Computed values

When Co3Nb2O8 in P-1 is calculated with DFT-r2SCAN, the density ρ is 5.727 g/cm³, the avg. NN distance rNN is 1.934 Å, the unit-cell parameter a is 5.074 Å, the cell length b is 5.672 Å, the lattice constant c is 5.909 Å and the Co-site bond length averaged over the 4 nearest neighbours is 2.046 Å.